Computed values

first transition state in the aqueous cleavage of the Si-Si bond of SiH2(OH)-Si(SiH3)2GeH3 (a cluster model of SiGe) by water, 3 further explicit waters, in pure water, direct path with no adduct; at this point: Si-O forms, Si-Si breaks and H transfer by ωB97M-V/SMD//B3LYP-D4 → Wiberg bond order (WBO) of the silicon–silicon bond to the leaving group 0.54, central Si atomic charge (IAO) 1.15 e, partial charge on the leaving silicon from intrinsic atomic orbital analysis -0.34 e, Wiberg bond order (WBO) of the forming silicon–oxygen bond 0.53
first transition state in the aqueous oxidation of the Si-Si bond of Si(GeH3)(SiH3)(OH)-SiH3 (a cluster model of SiGe) by HO2⁻, 3 further explicit waters, etchant at 1 mol/L, multistep oxidation; at this point: Si-O forms by ωB97M-V/SMD//B3LYP-D4 → Wiberg bond order (WBO) of the silicon–silicon bond to the leaving group 0.94, central Si atomic charge (IAO) 0.64 e, partial charge on the leaving silicon from intrinsic atomic orbital analysis 0.35 e, Wiberg bond order (WBO) of the forming silicon–oxygen bond 0.16
the first transition state in the aqueous cleavage of the Si-Si bond of Si(SiH3)2(OH)-SiH3 (a cluster model of silicon) by water, 3 further explicit waters, in pure water, associative path; at this point: Si-O forms and 2 H transfers by ωB97M-V/SMD//B3LYP-D4 → Wiberg bond order (WBO) of the silicon–silicon bond to the leaving group 0.69, central Si atomic charge (IAO) 0.79 e, partial charge on the leaving silicon from intrinsic atomic orbital analysis 0.08 e, Wiberg bond order (WBO) of the forming silicon–oxygen bond 0.47
second transition state in the aqueous oxidation of the Si-Si bond of SiH3-SiH3 (a cluster model of silicon) by H2O2 with NH3, 3 further explicit waters, etchant at 1 mol/L, its parts already together, multistep oxidation; at this point: Si-O forms, Si-Si breaks and O-O breaks by ωB97M-V/SMD//B3LYP-D4 → Wiberg bond order (WBO) of the silicon–silicon bond to the leaving group 0.73, central Si atomic charge (IAO) 0.64 e, partial charge on the leaving silicon from intrinsic atomic orbital analysis 0.33 e
third transition state in the aqueous oxidation of the Si-Si bond of Si(OH)-Si at a corner of a ten-atom cage cut from silicon and capped with H, as on a (111) face (a cluster model of silicon) by H2O2, 3 further explicit waters, etchant at 1 mol/L, multistep oxidation; at this point: Si-O forms, Si-Si breaks, O-O breaks and 2 H transfers by ωB97M-V/SMD//B3LYP-D4 → Wiberg bond order (WBO) of the silicon–silicon bond to the leaving group 0.70, central Si atomic charge (IAO) 0.70 e, partial charge on the leaving silicon from intrinsic atomic orbital analysis 0.14 e
the transition state in the aqueous oxidation of the Si-Si bond of Si(OSiH3)3-SiH3 (a cluster model of silicon under its native oxide) by H2O2, 3 further explicit waters, etchant at 1 mol/L, one-step oxidation; at this point: 2 Si-O bonds form, Si-Si breaks, O-O breaks and 4 H transfers by ωB97M-V/SMD//B3LYP-D4 → Wiberg bond order (WBO) of the silicon–silicon bond to the leaving group 0.64, central Si atomic charge (IAO) 1.60 e, partial charge on the leaving silicon from intrinsic atomic orbital analysis 0.32 e, Wiberg bond order (WBO) of the forming silicon–oxygen bond 0.59
intermediate in the aqueous cleavage of the Si-Si bond of Si(SiH3)(SnH3)(OH)-SiH3 (a cluster model of SiGeSn) by HF, 3 further explicit waters, etchant at 1 mol/L, associative path; at this point: adduct by ωB97M-V/SMD//B3LYP-D4 → Wiberg bond order (WBO) of the silicon–silicon bond to the leaving group 0.95, central Si atomic charge (IAO) 0.92 e, partial charge on the leaving silicon from intrinsic atomic orbital analysis 0.33 e, Wiberg index of the Si–F bond just formed 0.47
first intermediate in the aqueous cleavage of the Si-Si bond of Si(OH)3-SiH2OH (a cluster model of silicon) by HF2⁻, 3 further explicit waters, etchant at 1 mol/L, associative path; at this point: adduct by ωB97M-V/SMD//B3LYP-D4 → Wiberg bond order (WBO) of the silicon–silicon bond to the leaving group 0.84, central Si atomic charge (IAO) 1.53 e, partial charge on the leaving silicon from intrinsic atomic orbital analysis 0.71 e, Wiberg index of the Si–F bond just formed 0.43
second transition state in the aqueous cleavage of the Si-Si bond of Si(OH)3-SiH2OH (a cluster model of silicon) by HF, 3 further explicit waters, etchant at 1 mol/L, associative path; at this point: Si-Si breaks by ωB97M-V/SMD//B3LYP-D4 → Wiberg bond order (WBO) of the silicon–silicon bond to the leaving group 0.29, central Si atomic charge (IAO) 1.88 e, partial charge on the leaving silicon from intrinsic atomic orbital analysis 0.23 e
third transition state in the aqueous oxidation of the Si-Si bond of Si(SiH3)F2-SiH3 (a cluster model of silicon) by HO2⁻, 3 further explicit waters, etchant at 1 mol/L, multistep oxidation; at this point: Si-O forms and Si-O breaks by ωB97M-V/SMD//B3LYP-D4 → Wiberg bond order (WBO) of the silicon–silicon bond to the leaving group 0.93, central Si atomic charge (IAO) 1.13 e, partial charge on the leaving silicon from intrinsic atomic orbital analysis 0.44 e, Wiberg bond order (WBO) of the forming silicon–oxygen bond 0.08
the intermediate in the aqueous oxidation of the Si-Si bond of Si(SiH3)F2-SiH3 (a cluster model of silicon) by H2O2 with HCl, 3 further explicit waters, etchant at 1 mol/L, its parts already together, multistep oxidation; at this point: adduct by ωB97M-V/SMD//B3LYP-D4 → Wiberg bond order (WBO) of the silicon–silicon bond to the leaving group 0.90, central Si atomic charge (IAO) 1.15 e, partial charge on the leaving silicon from intrinsic atomic orbital analysis 0.32 e, Wiberg index of the Si–O bond just formed 0.45
the intermediate in the aqueous oxidation of the Si-Si bond of Si(SiH3)2(OH)-SiH3 (a cluster model of silicon) by HO2⁻, 3 further explicit waters, etchant at 1 mol/L, multistep oxidation; at this point: adduct by ωB97M-V/SMD//B3LYP-D4 → Wiberg bond order (WBO) of the silicon–silicon bond to the leaving group 0.90, central Si atomic charge (IAO) 0.78 e, partial charge on the leaving silicon from intrinsic atomic orbital analysis 0.28 e
the first intermediate in the aqueous cleavage of the Si-Si bond of SiH2(OH)-Si(OH)3 (a cluster model of silicon) by OH⁻, 3 further explicit waters, etchant at 1 mol/L, associative path; at this point: adduct by ωB97M-V/SMD//B3LYP-D4 → Wiberg bond order (WBO) of the silicon–silicon bond to the leaving group 0.85, central Si atomic charge (IAO) 0.75 e, partial charge on the leaving silicon from intrinsic atomic orbital analysis 1.49 e
second transition state in the aqueous oxidation of the Si-Si bond of SiH(OSiH3)(SiH3)-SiH3 (a cluster model of silicon's native oxide) by H2O2, 3 further explicit waters, etchant at 1 mol/L, multistep oxidation; at this point: Si-O forms, Si-Si breaks, O-O breaks and 2 H transfers by ωB97M-V/SMD//B3LYP-D4 → Wiberg bond order (WBO) of the silicon–silicon bond to the leaving group 0.77, central Si atomic charge (IAO) 0.85 e, partial charge on the leaving silicon from intrinsic atomic orbital analysis 0.24 e
Si(OH)2F–SiH3 molecule in water, prior to attack on the bond marked by the dash by ωB97M-V/SMD//B3LYP-D4 → Wiberg bond order (WBO) of the silicon–silicon bond to the leaving group 0.92, central Si atomic charge (IAO) 1.60 e, partial charge on the leaving silicon from intrinsic atomic orbital analysis 0.32 e, ε_HOMO -10.541 eV, LUMO energy level (E_LUMO, potentially a diffuse state) 0.741 eV
the intermediate in the aqueous oxidation of the Si-Si bond of SiH-Si under the dimer of a nine-atom cage cut from Si(100) and capped with H (a cluster model of silicon) by H2O2, 3 further explicit waters, etchant at 1 mol/L, multistep oxidation; at this point: with the bond whole by ωB97M-V/SMD//B3LYP-D4 → Wiberg bond order (WBO) of the silicon–silicon bond to the leaving group 0.91, central Si atomic charge (IAO) -0.01 e, partial charge on the leaving silicon from intrinsic atomic orbital analysis 0.50 e
first transition state in the aqueous cleavage of the Si-Si bond of SiH2(OH)-SiH2OH (a cluster model of silicon) by F⁻, 3 further explicit waters, etchant at 1 mol/L, associative path; at this point: Si-F forms by ωB97M-V/SMD//B3LYP-D4 → Wiberg bond order (WBO) of the silicon–silicon bond to the leaving group 0.92, central Si atomic charge (IAO) 0.86 e, partial charge on the leaving silicon from intrinsic atomic orbital analysis 0.78 e, Wiberg bond order (WBO) of the forming silicon–fluorine bond 0.18
the first transition state in the aqueous cleavage of the Si-Si bond of Si(SiH3)(OH)2-SiH3 (a cluster model of silicon) by OH⁻ with N(CH3)4⁺, 3 further explicit waters, etchant at 1 mol/L, its parts already together, associative path; at this point: Si-O forms by ωB97M-V/SMD//B3LYP-D4 → Wiberg bond order (WBO) of the silicon–silicon bond to the leaving group 0.93, central Si atomic charge (IAO) 1.08 e, partial charge on the leaving silicon from intrinsic atomic orbital analysis 0.33 e, Wiberg bond order (WBO) of the forming silicon–oxygen bond 0.19
first transition state in the aqueous oxidation of the Si-Si bond of SiH2(OH)-Si(SiH3)2GeH3 (a cluster model of SiGe) by peracetic acid, 3 further explicit waters, etchant at 1 mol/L, multistep oxidation; at this point: Si-O forms and H transfer by ωB97M-V/SMD//B3LYP-D4 → Wiberg bond order (WBO) of the silicon–silicon bond to the leaving group 0.88, central Si atomic charge (IAO) 0.95 e, partial charge on the leaving silicon from intrinsic atomic orbital analysis -0.20 e, Wiberg bond order (WBO) of the forming silicon–oxygen bond 0.41
first transition state in the aqueous oxidation of the Si-Si bond of SiH2(OH)-SiH2OH (a cluster model of silicon) by H2O2, 3 further explicit waters, etchant at 1 mol/L, multistep oxidation; at this point: Si-O forms and 3 H transfers by ωB97M-V/SMD//B3LYP-D4 → Wiberg bond order (WBO) of the silicon–silicon bond to the leaving group 0.91, central Si atomic charge (IAO) 0.87 e, partial charge on the leaving silicon from intrinsic atomic orbital analysis 0.71 e, Wiberg bond order (WBO) of the forming silicon–oxygen bond 0.44
second transition state in the aqueous cleavage of the Si-Si bond of Si(OH)3-SiH3 (a cluster model of silicon) by OH⁻, 6 further explicit waters, etchant at 1 mol/L, associative path; at this point: Si-Si breaks by ωB97M-V/SMD//B3LYP-D4 → Wiberg bond order (WBO) of the silicon–silicon bond to the leaving group 0.44, central Si atomic charge (IAO) 1.75 e, partial charge on the leaving silicon from intrinsic atomic orbital analysis -0.13 e
second transition state in the aqueous oxidation of the Si-Si bond of SiH(OSiH3)2-SiH3 (a cluster model of silicon's native oxide) by H2O2, 3 further explicit waters, etchant at 1 mol/L, multistep oxidation; at this point: Si-O forms, Si-Si breaks, O-O breaks and H transfer by ωB97M-V/SMD//B3LYP-D4 → Wiberg bond order (WBO) of the silicon–silicon bond to the leaving group 0.68, central Si atomic charge (IAO) 1.32 e, partial charge on the leaving silicon from intrinsic atomic orbital analysis 0.33 e
second transition state in the aqueous oxidation of the Si-Si bond of Si(OH)-Si under the dimer of a nine-atom cage cut from Si(100) and capped with H (a cluster model of silicon) by peracetic acid, 3 further explicit waters, etchant at 1 mol/L, multistep oxidation; at this point: Si-O forms, Si-Si breaks and O-O breaks by ωB97M-V/SMD//B3LYP-D4 → Wiberg bond order (WBO) of the silicon–silicon bond to the leaving group 0.80, central Si atomic charge (IAO) 0.78 e, partial charge on the leaving silicon from intrinsic atomic orbital analysis 0.17 e
intermediate in the aqueous cleavage of the Si-Si bond of Si(SiH3)3-SiH3 (a cluster model of silicon) by water, 3 further explicit waters, in pure water, direct path with no adduct; at this point: with the bond broken and a new group on the center by ωB97M-V/SMD//B3LYP-D4 → Wiberg bond order (WBO) of the silicon–silicon bond to the leaving group 0.03, central Si atomic charge (IAO) 0.47 e, partial charge on the leaving silicon from intrinsic atomic orbital analysis -0.20 e, Wiberg index of the Si–O bond just formed 0.72
second transition state in the aqueous cleavage of the Si-Si bond of Si(OH)3-SiH3 (a cluster model of silicon) by F⁻, 6 further explicit waters, etchant at 1 mol/L, associative path; at this point: Si-Si breaks by ωB97M-V/SMD//B3LYP-D4 → Wiberg bond order (WBO) of the silicon–silicon bond to the leaving group 0.24, central Si atomic charge (IAO) 1.90 e, partial charge on the leaving silicon from intrinsic atomic orbital analysis -0.26 e
the third transition state in the aqueous cleavage of the Si-Si bond of Si(NH2)3-SiH3 (a cluster model of silicon-rich nitride) by HF, 3 further explicit waters, etchant at 1 mol/L, associative path; at this point: 2 H transfers by ωB97M-V/SMD//B3LYP-D4 → Wiberg bond order (WBO) of the silicon–silicon bond to the leaving group 0.88, central Si atomic charge (IAO) 1.41 e, partial charge on the leaving silicon from intrinsic atomic orbital analysis 0.26 e
second transition state in the aqueous cleavage of the Si-Si bond of SiH-Si across the dimer of a nine-atom cage cut from Si(100) and capped with H (a cluster model of silicon) by OH⁻, 3 further explicit waters, etchant at 1 mol/L, associative path; at this point: Si-Si breaks by ωB97M-V/SMD//B3LYP-D4 → Wiberg bond order (WBO) of the silicon–silicon bond to the leaving group 0.71, central Si atomic charge (IAO) 0.45 e, partial charge on the leaving silicon from intrinsic atomic orbital analysis -0.12 e
intermediate in the aqueous cleavage of the Si-Si bond of SiH2(OH)-SiH2BH3⁻ (a cluster model of boron-doped silicon) by HF2⁻, 3 further explicit waters, etchant at 1 mol/L, associative path; at this point: adduct by ωB97M-V/SMD//B3LYP-D4 (remark: continuum solvation is poor at so high a charge) → Wiberg bond order (WBO) of the silicon–silicon bond to the leaving group 0.96, central Si atomic charge (IAO) 0.83 e, partial charge on the leaving silicon from intrinsic atomic orbital analysis 0.28 e, Wiberg index of the Si–F bond just formed 0.33
intermediate in the aqueous oxidation of the Si-Si bond of Si(SiH3)(NH2)(OH)-SiH3 (a cluster model of silicon with nitrogen) by peracetic acid, 3 further explicit waters, etchant at 1 mol/L, multistep oxidation; at this point: adduct by ωB97M-V/SMD//B3LYP-D4 → Wiberg bond order (WBO) of the silicon–silicon bond to the leaving group 0.91, central Si atomic charge (IAO) 1.02 e, partial charge on the leaving silicon from intrinsic atomic orbital analysis 0.31 e
first transition state in the aqueous cleavage of the Si-Si bond of SiH3-SiH3 (a cluster model of silicon) by H2F3⁻, 3 further explicit waters, etchant at 1 mol/L, associative path; at this point: Si-F forms and 2 H transfers by ωB97M-V/SMD//B3LYP-D4 → Wiberg bond order (WBO) of the silicon–silicon bond to the leaving group 0.91, central Si atomic charge (IAO) 0.55 e, partial charge on the leaving silicon from intrinsic atomic orbital analysis 0.28 e, Wiberg bond order (WBO) of the forming silicon–fluorine bond 0.18
intermediate in the aqueous oxidation of the Si-Si bond of SiH(GeH3)2-SiH3 (a cluster model of SiGe) by HO2⁻, 3 further explicit waters, etchant at 1 mol/L, multistep oxidation; at this point: with the bond whole by ωB97M-V/SMD//B3LYP-D4 → Wiberg bond order (WBO) of the silicon–silicon bond to the leaving group 0.92, central Si atomic charge (IAO) 0.06 e, partial charge on the leaving silicon from intrinsic atomic orbital analysis 0.54 e
second transition state in the aqueous cleavage of the Si-Si bond of SiH2(OH)-SiH2OH (a cluster model of silicon) by F⁻, 3 further explicit waters, etchant at 1 mol/L, associative path; at this point: Si-Si breaks by ωB97M-V/SMD//B3LYP-D4 → Wiberg bond order (WBO) of the silicon–silicon bond to the leaving group 0.30, central Si atomic charge (IAO) 1.33 e, partial charge on the leaving silicon from intrinsic atomic orbital analysis 0.27 e